Task: estimate the r2SCAN result for tetragonal Fe₂Co₃IrSi₂ (P4̄m2).
Answer: largest atomic moment 3.16 μB, magnetisation 1.45 T, size of the spin polarisation at Fermi level 20 % and lead of parallel spins over the best other order 90 meV per magnetic atom